A surface Al atom (bonded to 4 O; 2.7 Å below the surface's top heavy atom) of amorphous Al2O3 with 7.2 F per nm² was studied in r2SCAN on r2SCAN+rVV10 geometries (remark: one small patch, and a learned potential made the glass; the surface is metastable, as it has a lower form), where its Bader atomic charge q(Al) in the electronic ground state equals 2.49 e and its Q_Bader of Al (final state, incl. core-hole charge) equals 2.94 e.